Calculated properties

wurtzite-type CoO(0001) surface with a bridging OH coverage of 5.7 nm⁻² (model of the native oxide of Co), HfCl4 adsorbed on a full inhibitor layer of aniline (bound by aniline + OH* → C6H6N* + H2O; 3.6 per nm²), less one molecule per cell,, A = 1.40 nm² per cell by rev-vdW-DF2//r2SCAN+rVV10 (remark: not checked against measurements; includes a rearrangement of the surface; this method nearly closes the oxide's gap) -> molecular E_ads, negative for exothermic adsorption -2.37 eV
the intermediate in the aqueous cleavage of the Si-H bond of SiH(SiH3)2-H (a cluster model of silicon) by water, 4 further explicit waters, in pure water, associative path; at this point: adduct by B3LYP-D4/C-PCM -> Si–H_LG distance (LG: leaving group) 1.591 angstrom, new-bond length d(Si–O) 1.927 angstrom, ∠(new ligand–central atom–leaving group) 178 degrees
InGaZnO₄ with an amorphous structure, reaction Zn-O + H2O → Zn-OH + H-O of one molecule with one Zn-O bond, average of 3 typical bonds by r2SCAN on r2SCAN+rVV10 geometries (remark: the same calculation in r2SCAN+rVV10 missed its lab check on reaction energies; a learned potential made the glass; the search is unsure in glasses with a metal; many such bonds gave no path; at some sites the attacked bond doesn't fully break; at some sites it includes a lasting rearrangement of the glass) -> E(product) − E(empty glass) − E(free molecule) 0.83 eV
boron interstitial impurity at the (011) twin interface in MnP-type NiSi, solute coverage of one atom per 0.66 nm² by DFT (r2SCAN) (remark: not checked against measurements) -> most negative segregation energy from an interstitial site in bulk NiSi (negative if segregation is favoured) -0.50 eV